Computed values

transition-state theory on r2SCAN+rVV10 gives the reaction HfI4 → HfI4* (between the inhibitors) at a full inhibitor layer of pyridine (bound by pyridine → C5H4N* + ½ H2; 4.7 per nm²), less one molecule per cell, on bare (110) face of tungsten (10 Pa gas pressure, 1.48 nm² cell) (remark: not checked against measurements; from a constrained structure, not a true saddle; the inhibitors move aside, over an unknown barrier; the top may be a constrained point on the way into the layer; with estimated vibrations) a log10 of the net rate per site in s⁻¹, ignoring competing reactions (150 °C) of 4.0, a log10 of the net rate per site in s⁻¹, ignoring competing reactions (250 °C) of 3.9 and a log10 of the net rate per site in s⁻¹, ignoring competing reactions (350 °C) of 3.9.

transition-state theory on rev-vdW-DF2//r2SCAN+rVV10 gives the reaction O-H* + Ti(NMe2)4 → O-Ti(NMe2)3* + HNMe2 (Ti(NMe2)4 = tetrakis(dimethylamido)titanium) at a full inhibitor layer of bis(dimethylamino)dimethylsilane (bound by SiMe2(NMe2)2 + H* → SiC4H12N* + C2H7N; 2.1 per nm²), less one molecule per cell, on non-crystalline SiO₂ with 4.1 surface OH groups per square nanometer (10 Pa gas pressure, 1.45 nm² cell) (remark: not checked against measurements; one patch of a glass that a learned potential made; the reference layer relaxed to a lower form; the slab has a lower form; with estimated vibrations) a log10 of the net rate per site in s⁻¹, ignoring competing reactions (150 °C) of 3.0, a log10 of the net rate per site in s⁻¹, ignoring competing reactions (250 °C) of 1.8 and a log10 of the net rate per site in s⁻¹, ignoring competing reactions (350 °C) of 1.1.

transition-state theory on optB88-vdW//r2SCAN+rVV10 predicts that the reaction [C4H8S]H* + RuO4 → [C4H8S]ORuO2(OH)* at a full inhibitor layer of butanethiol (bound by BuSH → C4H9S* + ½ H2; 6.1 per nm²) on bare (111) face of copper (10 Pa gas pressure, 1.48 nm² cell) (remark: not checked against measurements; an unconfirmed saddle; the adsorbed precursor is ionized, so this holds only at about one per cell; with estimated vibrations) has a log10 of the net rate per site in s⁻¹, ignoring competing reactions (150 °C) of -3.9, a log10 of the net rate per site in s⁻¹, ignoring competing reactions (250 °C) of -3.1 and a log10 of the net rate per site in s⁻¹, ignoring competing reactions (350 °C) of -4.0.

transition-state theory on HSE06-D3(BJ)//r2SCAN+rVV10 gives the reaction [C5H7O2]* + Hf(OtBu)4 → OtBu* + [C5H7O2]Hf(OtBu)3 (Hf(OtBu)4 = tetrakis(tert-butoxo)hafnium) at a full inhibitor layer of acetylacetone (enol) (bound by Hacac + NH2* → C5H7O2* + NH3; 3.4 per nm²) on amorphous Si3N4 with 4.3 NH2 and 4.3 NH per nm² (1.16 nm² cell, gas at 10 Pa) (remark: not checked against measurements; crowded by its periodic images; from a constrained structure, not a true saddle; its edge-sharing tetrahedra may be unusually reactive; one patch of a glass that a learned potential made; the final products' energy is unknown; the slab has a lower form; with estimated vibrations) a log10 of the net rate per site in s⁻¹, ignoring competing reactions (150 °C) of -85.2, a log10 of the net rate per site in s⁻¹, ignoring competing reactions (250 °C) of -70.3 and a log10 of the net rate per site in s⁻¹, ignoring competing reactions (350 °C) of -60.1.

transition-state theory on r2SCAN+rVV10 gives the reaction Mo(PhEt)2 → Mo(PhEt)* + PhEt* (Mo(PhEt)2 = bis(ethylbenzene)molybdenum) at a full inhibitor layer of pyridine (bound by pyridine → C5H4N* + ½ H2; 4.5 per nm²), less one molecule per cell, on bare TiN(100) (1.78 nm² cell, gas at 10 Pa) (remark: not checked against measurements; a structure isn't fully relaxed; from a constrained structure, not a true saddle; the final products' energy is unknown; with estimated vibrations) a log10 of the net rate per site in s⁻¹, ignoring competing reactions (150 °C) of -56.3, a log10 of the net rate per site in s⁻¹, ignoring competing reactions (250 °C) of -45.9 and a log10 of the net rate per site in s⁻¹, ignoring competing reactions (350 °C) of -38.8.

transition-state theory on optB88-vdW//r2SCAN+rVV10 predicts that the reaction MoCl5 → MoCl4* + Cl* at a full inhibitor layer of (dimethylamino)trimethylsilane (bound by SiMe3(NMe2) + H* → SiC3H9* + C2H7N; 3.4 per nm²), less one molecule per cell, on non-crystalline TiO₂ with 4.1 surface OH groups per square nanometer (10 Pa gas pressure, 1.46 nm² cell) (remark: not checked against measurements; a product has no bond to the surface, and might desorb; from a constrained structure, not a true saddle; one patch of a glass that a learned potential made; the product can fall back, so it assumes a further step that takes 1 s; with estimated vibrations) has a log10 of the net rate per site in s⁻¹, ignoring competing reactions (250 °C) of -2.5, a log10 of the net rate per site in s⁻¹, ignoring competing reactions (400 °C) of -5.1 and a log10 of the net rate per site in s⁻¹, ignoring competing reactions (550 °C) of -6.7.

transition-state theory on ωB97M-V//r2SCAN+rVV10 gives the reaction Mo(CO)6 → Mo(CO)5* + CO at a full inhibitor layer of butyl(dimethylamino)dimethylsilane (bound by SiMe2(nBu)(NMe2) + H* → SiC6H15* + C2H7N; 2.7 per nm²), less one molecule per cell, on non-crystalline Al₂O₃ with 7.2 surface OH groups per square nanometer (10 Pa gas pressure, 1.11 nm² cell) (remark: not checked against measurements; one patch of a glass that a learned potential made; the reference layer relaxed to a lower form; the slab has a lower form; with estimated vibrations) a log10 of the net rate per site in s⁻¹, ignoring competing reactions (150 °C) of -14.6, a log10 of the net rate per site in s⁻¹, ignoring competing reactions (250 °C) of -11.9 and a log10 of the net rate per site in s⁻¹, ignoring competing reactions (350 °C) of -10.0.

transition-state theory on r2SCAN+rVV10 predicts that the reaction O-H* + HfCl4 → O-HfCl3* + HCl at a full inhibitor layer of aniline (bound by aniline + OH* → C6H6N* + H2O; 2.7 per nm²), less one molecule per cell, on a-MoO₃ surface (4.1 OH nm⁻²) representing the native oxide of molybdenum (10 Pa gas pressure, 1.46 nm² cell) (remark: not checked against measurements; a structure isn't fully relaxed; from a constrained structure, not a true saddle; one patch of a glass that a learned potential made; with estimated vibrations) has a log10 of the net rate per site in s⁻¹, ignoring competing reactions (150 °C) of 4.2, a log10 of the net rate per site in s⁻¹, ignoring competing reactions (250 °C) of 4.1 and a log10 of the net rate per site in s⁻¹, ignoring competing reactions (350 °C) of 4.1.